Simulation summary

We ran r2SCAN meta-GGA on the point defect Bi_{Sn} (site 3 of 3) in ordered Sn0.25Si0.75 (Pm) (1/6 substitution) and found that its substitutional energy is 0.9 eV.

When the point defect Zr_{Mo} in MoO3-II (1/8 substitution) is calculated with HSE06 hybrid DFT (remark: doubtful: it includes the strain energy of another functional's geometry), the substitutional energy is 0.3 eV.

When the point defect Ga_{Ge} (site 1 of 3) in Pt2Ni12Ge7 (P-6) (1/14 substitution) is calculated with DFT-LDA (remark: doubtful: it includes the strain energy of another functional's geometry), the substitutional energy is 0.1 eV.

We ran DFT (PBEsol) on the point defect O_{C} (site 2 of 4) in Hf5Ti2C7 (P-1) (1/14 substitution) and found that its substitutional energy is -4.3 eV.